Simulation summary

Formula	Space group	Case	Method	Calculated band gap [eV]	measured
In	-	(110) film, thickness ≈ 13 Å	DFT (LDA)	0.00	-
monoclinic S2 Se3 Te1 Zn6	C2	-	DFT-PBEsol	1.28	-
monoclinic Ir2 Ni1 Pt1 Si4	Pm	-	DFT-PBEsol	0.00	-
monoclinic Cd2 Cu4 S1 Sn2 Te7	Cm	-	DFT-HSE06	0.42	-
monoclinic Ge3 S2 Se1 Sn3 Te3	Cm	(010) slab, 6.2 Å thin film	DFT-PBEsol	0.45	-
Zn2SiO4	Pbam	(010) surface, 4.7 Å film	DFT-PBEsol	1.77	bulk Zn2SiO4 (willemite, R-3): band gap = 5.4 eV
α-cristobalite SiO2	-	-	DFT-HSE06	7.36	SiO2 (phase not stated): band gap = 9.0 eV (indirect)
NaC	I41/acd	-	PBE+D4	3.54	-